Q: What does PBEsol give for rubidium lead bromide (space group R-3c)?
A: The mh* (harmonic average over directions) is 0.244 mₑ.

Task: estimate the r2SCAN+rVV10 result for SiAsS3 (space group C2/m).
Answer: mh* (harmonic average over directions) 1.120 mₑ and median photon energy of the optical transitions 4.455 eV